Computed values

HSE gives orthorhombic Fe2PdAl2B2 in Cmmm, no. 65 (-1.6% (001) biaxial strain) a calculated E_gap of 0.0 eV.

PET-OMAD-S+D3(BJ) (machine-learned potential) gives In3GaAl3N7 in R3m an elastic constant C44 of 57.11 GPa, a Poisson's ratio (Voigt–Reuss–Hill average) of 0.311, an empirically predicted hardness HV of 10.93 GPa, a longitudinal sound velocity vl (polycrystalline) of 6.834 km/s, a polycrystalline shear wave velocity of 3.580 km/s and a θD from elastic constants of 514.2 K.

DFT-LDA predicts that tetragonal VMnFeMg in P4_2/mmc, no. 131 (remark: doubtful) has a calculated E_gap of 0.0 eV.

Stillinger-Weber (force field) predicts that rhombohedral CdHg2Zn2Te5 in R3m, no. 160 has an elastic constant C44 of 14.55 GPa, a Poisson's ratio (Voigt–Reuss–Hill average) of 0.333, a longitudinal sound velocity vl (polycrystalline) of 3.239 km/s, a polycrystalline shear wave velocity of 1.622 km/s and a θD from elastic constants of 171.6 K.

GGA-PBEsol gives orthorhombic Ru3CoPt2Ni2 in Pmmm, no. 47 a density of 14.20 g/cm3, a mean nearest-neighbour distance of 2.588 Å, a lattice parameter a of 3.721 Å, a length of lattice vector b of 3.757 Å, a c lattice constant of 7.274 Å and a mean bond length between the Ru site and its 12 nearest neighbours of 2.626 Å.

r²SCAN gives monoclinic Ba2YInAg2S2Se4 in C2/m, no. 12 a calculated E_gap of 0.9 eV.

GGA-PBEsol predicts that tetragonal Fe2TeS6 in P4_2/mnm, no. 136 (at 5 gigapascals) has an average volume per atom of 17 Å^3/atom.

HSE12 predicts that tetragonal Fe4Pt4Ni in I4/mmm, no. 139 has a net magnetic moment μ of 1.8 μB/atom.

TM gives monoclinic Ti2IrAl5 in C2/m, no. 12 an electronic DOS in a window of about ±0.2 eV centered on the Fermi energy of 0.516 states/eV per atom.

GGA-PBEsol gives trigonal Ga2Al4Sb3As3 in P3m1, no. 156 an E_form of -0.2 eV atom⁻¹.

DFT-LDA gives monoclinic PNO2F6 in C2/m, no. 12 (at 1 gigapascals) a calculated E_gap of 3.5 eV.

GGA-PBEsol predicts that tetragonal SnTiO3 in P4mm (remark: doubtful) has a me* of 1.00 m_e.